Compound  Symmetry  Functional  Remark  Result
Ti₂Zn₃Sn  I4/mmm  r2SCAN meta-GGA  -  formation enthalpy -0.27 eV/atom
GeTeS₄  P1  r²SCAN+rVV10  -  magnetic moment per atom 0.00 μ_B/atom
GaHfSbO₆  P3̄1c  r²SCAN+rVV10  -  D_calc 6.78 g/cc; formation energy ΔE_cp relative to the most competing phases 311 meV atom⁻¹; cohesive energy of the solid 5.51 eV/atom
In₂MoO₅  Cc  r2SCAN meta-GGA  -  largest local moment 1.09 μ_B; saturation magnetization 0.00 T
CaRhF₆  R3̄  HSE06 hybrid DFT  the magnetic order is undecided  largest local moment 0.62 μ_B; saturation magnetization 0.09 T
Ru2VO5  Pmn21  r²SCAN+U  -  D_calc 6.61 g/cc; formation energy ΔE_cp relative to the most competing phases 52 meV atom⁻¹; total DOS at the Fermi energy 0.31 per eV per atom
V₂RuAg  P4/nmm  r2SCAN meta-GGA  -  calculated band gap E_g 0.00 eV
Mg2HfVN4  I-4m2  r2SCAN meta-GGA  -  formation enthalpy -1.34 eV/atom